Computed values

Tris(cyclopentadienyl)lanthanum adsorbed on a full inhibitor layer of aniline (bound by aniline → C6H6N* + ½ H2; 4.5 per nm²) on bare TiN(100) (1.78 nm² cell, gas at 10 Pa) was studied in transition-state theory on rev-vdW-DF2//r2SCAN+rVV10 (remark: not checked against measurements; its electronic state is in doubt; with estimated vibrations), where its log10 of the equilibrium fractional coverage by the intact molecule at 250 °C, ignoring reactions equals -7.8.
Tris(tert-butoxy)(hydroxy)silane adsorbed on a full inhibitor layer of butanethiol (bound by BuSH → C4H9S* + ½ H2; 6.1 per nm²), less one molecule per cell, on W(110) (clean surface) (simulation cell cross-section 1.48 nm²) was studied in rev-vdW-DF2//r2SCAN+rVV10 (remark: not checked against measurements; the reference layer relaxed to a lower form), where its adsorption energy for molecular (undissociated) adsorption, negative if favorable equals -0.65 eV.
Within rev-vdW-DF2//r2SCAN+rVV10, the reaction O-H* + acetone → O-(acetone·H)* on amorphous HfO2 surface bearing 6.7 OH groups per nm² (simulation cell cross-section 1.19 nm²) (remark: r2SCAN+rVV10 missed its lab check on barriers; a lower path may exist; one patch of a glass that a learned potential made) is found to have an energy barrier with respect to the adsorbed state of 0.83 eV and an apparent barrier (transition state vs. separated reactants) of -0.06 eV.
The reaction Ru(EtCp)* + H2 → RuH* + EtCpH on Si(100)-(2×1), with one H on each dimer atom, carrying the product of Si-H* + Ru(EtCp)(dmpd) → Si-Ru(EtCp)* + Hdmpd (10 Pa gas pressure, 1.18 nm² cell) was studied in transition-state theory on r2SCAN+rVV10 (remark: not checked against measurements; the reference surface relaxed to a lower form; the saddle may be that of another motion), where its Arrhenius activation energy of the surface reaction starting from the adsorbed state at 250 °C equals 0.43 eV, its log10(A / s⁻¹) for the reaction from the adsorbed state at 250 °C equals 11.1, its common logarithm of the forward reaction rate coefficient (per second, from the adsorbed state) at 250 °C equals 7.0 and its log₁₀ of the forward reaction rate per surface site (s⁻¹) at 250 °C, back reaction ignored equals 2.0.
Bis(cyclopentadienyl)nickel adsorbed on a full inhibitor layer of (dimethylamino)trimethylsilane (bound by SiMe3(NMe2) + H* → SiC3H9* + C2H7N; 0.7 per nm²) on model SiOCH: methylated a-SiO2, 2.8 Si-CH3 nm⁻², 1.4 OH nm⁻² (10 Pa gas pressure, 1.45 nm² cell) was studied in transition-state theory on rev-vdW-DF2//r2SCAN+rVV10 (remark: not checked against measurements; one patch of a glass that a learned potential made; the slab may have a lower form; with estimated vibrations), where its log10 of the equilibrium fractional coverage by the intact molecule at 250 °C, ignoring reactions equals -7.9.
The reaction C6H11O* + H* → C6H12O at a full inhibitor layer of 3-hexyne (bound by hexyne + H* → C6H11*; 2.8 per nm²) on native oxide of Co metal (wurtzite CoO(0001) model, 5.7 bridging OH groups per nm²) (simulation cell cross-section 1.40 nm²) was studied in transition-state theory on optB88-vdW//r2SCAN+rVV10 (remark: r2SCAN+rVV10 missed its lab check on layers' densities and losses; the saddle may be that of another motion; this method nearly closes the oxide's gap), where its Arrhenius Ea,fwd at 250 °C equals 1.52 eV, its decadic logarithm of the rate constant for the forward step in s⁻¹ at 250 °C equals -1.0 and its common logarithm of the rate coefficient for the reverse process (per second) at 250 °C equals 11.4.
Within transition-state theory on rev-vdW-DF2//r2SCAN+rVV10, tricarbonyl(trimethylenemethane)ruthenium adsorbed on a full inhibitor layer of butyltrihydroxysilane (bound by Si(nBu)(OH)3 → SiC4H11O3* + ½ H2; 5.1 per nm²) on Ru(0001) (clean surface) (10 Pa gas pressure, 1.57 nm² cell) (remark: not checked against measurements; with estimated vibrations) is found to have a log10 of the equilibrium fractional coverage by the intact molecule at 250 °C, ignoring reactions of -11.3.
HfCl4 adsorbed on a full inhibitor layer of thiophene (bound by thiophene → C4H3S* + ½ H2; 4.7 per nm²) on Cu(111) (clean surface) (10 Pa gas pressure, 1.48 nm² cell) was studied in transition-state theory on r2SCAN+rVV10 (remark: not checked against measurements; with estimated vibrations), where its log10 of the equilibrium fractional coverage by the intact molecule at 250 °C, ignoring reactions equals -8.1.
The reaction [C2H5O]* + Ru(tmm)(CO)3 → [C2H5O]Ru(tmm)(CO)2* + CO (Ru(tmm)(CO)3 = tricarbonyl(trimethylenemethane)ruthenium) at a full inhibitor layer of ethanol (bound by EtOH + OH* → C2H5O* + H2O; 3.4 per nm²), less one molecule per cell, on amorphous MoO3 with 4.1 OH/nm² (model of the native oxide on Mo) (simulation cell cross-section 1.46 nm²) was studied in r2SCAN+rVV10 (remark: not checked against measurements; one patch of a glass that a learned potential made), where its E(adsorbed products) − E(separated reactants) equals 0.92 eV and its ΔE_rxn (separated reactants → separated products) equals 1.18 eV.
The reaction O-H* + MoCl5 → O-MoCl4* + HCl at a full inhibitor layer of butanethiol (bound by BuSH + OH* → C4H9S* + H2O; 3.1 per nm²) on amorphous Ta2O5 with 4.7 OH per nm² (1.27 nm² cell, gas at 10 Pa) was studied in transition-state theory on r2SCAN+rVV10 (remark: not checked against measurements; from a constrained structure, not a true saddle; one patch of a glass that a learned potential made; the reference layer relaxed to a lower form; the slab has a lower form; with estimated vibrations), where its log10(A / s⁻¹) for the reaction from the adsorbed state at 400 °C equals 13.5.
Within r2SCAN+rVV10, the reaction Ru(EtCp)2 → C14H17Ru* + H* (by C-H scission; Ru(EtCp)2 = bis(ethylcyclopentadienyl)ruthenium) on Ta(110) (clean surface) (simulation cell cross-section 1.23 nm²) is found to have a QTAIM charge of the reacting Ta atom at the transition state of 0.31 e, a QTAIM charge of the reacting C atom at the transition state of -0.64 e and a QTAIM charge of the reacting H atom at the transition state of -0.22 e.
The reaction MoO2(acac)* + H2 → MoHO2* + Hacac on amorphous WO3 with 4.1 OH per nm² (a model of tungsten's native oxide), carrying the product of MoO2(acac)2 → MoO2(acac)* + acac* (simulation cell cross-section 1.46 nm²) was studied in r2SCAN+rVV10 (remark: a structure isn't fully relaxed; one patch of a glass that a learned potential made; the precursor's own reaction is doubtful), where its final-state (FS) bond length of the new Mo–H bond equals 1.70 angstrom.
Within transition-state theory on r2SCAN+rVV10, the reaction HfCp2Me2 → Hf(C5H5)2Me* + Me* (HfCp2Me2 = bis(cyclopentadienyl)dimethylhafnium) on bare Mo(110) (1.12 nm² cell, gas at 10 Pa) (remark: this method missed its lab check on sticking probabilities; a higher saddle may lie on the way; a lower path may exist; other bonds change too; the adsorbed molecule has a nearly broken bond) is found to have a log10(A / s⁻¹) for the reaction from the adsorbed state at 250 °C of 12.2 and a common logarithm of the forward reaction rate coefficient (per second, from the adsorbed state) at 250 °C of 12.2.
Within transition-state theory on r2SCAN+rVV10, MoCl5 adsorbed on a full inhibitor layer of butanal (bound by butanal → C4H7O* + ½ H2; 6.1 per nm²), less one molecule per cell, on bare Co(0001) (1.47 nm² cell) (remark: not checked against measurements; it binds more strongly between the inhibitors; the adsorbed precursor is ionized, so this holds only at about one per cell; the inhibitors move aside, over an unknown barrier; the reference layer relaxed to a lower form; with estimated vibrations) is found to have an Arrhenius activation energy for molecular desorption (400 °C) of 1.20 eV, a log10 of the prefactor of molecular desorption in s⁻¹ at 400 °C of 16.8, a log10 of the molecular desorption rate constant in s⁻¹ at 250 °C of 5.3, a log10 of the molecular desorption rate constant in s⁻¹ at 400 °C of 7.9 and a log10 of the molecular desorption rate constant in s⁻¹ at 550 °C of 9.5.
Within r2SCAN+rVV10, the reaction Ge-H* + MoCl5 → Ge-Cl* + MoHCl4 on Si0.5Ge0.5(100)-(2×1):H (1 H per dimer atom) (simulation cell cross-section 1.22 nm²) (remark: not checked against measurements; one random arrangement of the alloy) is found to have an E(adsorbed products) − E(separated reactants) of -0.67 eV, a ΔE_rxn (separated reactants → separated products) of -0.02 eV and a gaseous product desorption energy of 0.64 eV.
Within transition-state theory on ωB97M-V//r2SCAN+rVV10, the reaction MoH2(C5H5)* + H2 → MoH3(C5H5)* + H* (with that H on an atom that held the fragment) on amorphous Si3N4 with 4.3 NH2 and 4.3 NH per nm², carrying the product of N-H* + MoCp2H2 → N-MoH2(C5H5)* + CpH (10 Pa gas pressure, 1.16 nm² cell) (remark: not checked against measurements; includes a rearrangement of the surface; its edge-sharing tetrahedra may be unusually reactive; one patch of a glass that a learned potential made; the product can fall back, so it assumes a further step that takes 1 s; the slab has a lower form) is found to have a log10 of the net rate per site in s⁻¹ at 150 °C, for this reaction in the absence of competing ones of -10.6, a log10 of the net rate per site in s⁻¹ at 250 °C, for this reaction in the absence of competing ones of -10.6, a log10 of the net rate per site in s⁻¹ at 350 °C, for this reaction in the absence of competing ones of -10.7 and a log10 of the net rate per site in s⁻¹ at 450 °C, for this reaction in the absence of competing ones of -10.7.
Within transition-state theory on HSE06-D3(BJ)//r2SCAN+rVV10, the reaction O-[C6H12BO2]* + MoO2Cl2 → O-MoO2Cl* + [C6H12BO2]Cl at a full inhibitor layer of pinacolborane (bound by HBpin + H* → BC6H12O2* + H2; 2.7 per nm²) on amorphous Al2O3 surface bearing 7.2 OH groups per nm² (10 Pa gas pressure, 1.11 nm² cell) (remark: not checked against measurements; an unconfirmed saddle; one patch of a glass that a learned potential made; the slab has a lower form; with estimated vibrations) is found to have a log10 of the net rate per site in s⁻¹ at 250 °C, for this reaction in the absence of competing ones of -3.5, a log10 of the net rate per site in s⁻¹ at 400 °C, for this reaction in the absence of competing ones of -3.0 and a log10 of the net rate per site in s⁻¹ at 550 °C, for this reaction in the absence of competing ones of -2.6.
The reaction [C5H4N]* + MoO2Cl2 → Cl* + [C5H4N]MoO2Cl* at a full inhibitor layer of pyridine (bound by pyridine → C5H4N* + ½ H2; 5.2 per nm²) on pristine cubic TaN(100), distorted (10 Pa gas pressure, 1.54 nm² cell) was studied in transition-state theory on r2SCAN+rVV10 (remark: not checked against measurements; a higher saddle may lie on the way; from a constrained structure, not a true saddle; the adsorbed precursor is ionized, so this holds only at about one per cell; the ideal slab's distortion is peculiar to this cell; the reference layer relaxed to a lower form; the top is only an upper limit; the top may be a constrained point on the way into the layer; with estimated vibrations), where its log10(A / s⁻¹) for the reaction from the adsorbed state at 400 °C equals 9.9 and its common logarithm of the forward reaction rate coefficient (per second, from the adsorbed state) at 400 °C equals -14.6.
Within transition-state theory on r2SCAN+rVV10, bis(ethylcyclopentadienyl)ruthenium adsorbed on a full inhibitor layer of butanethiol (bound by BuSH → C4H9S* + H*; 2.5 per nm²), less one molecule per cell, on clean TiC(100) (simulation cell cross-section 1.21 nm²) (remark: not checked against measurements; with estimated vibrations) is found to have an Arrhenius activation energy for molecular desorption (250 °C) of 1.11 eV, a log10 of the prefactor of molecular desorption in s⁻¹ at 250 °C of 18.2, a log10 of the molecular desorption rate constant in s⁻¹ at 150 °C of 5.0, a log10 of the molecular desorption rate constant in s⁻¹ at 250 °C of 7.5 and a log10 of the molecular desorption rate constant in s⁻¹ at 350 °C of 9.2.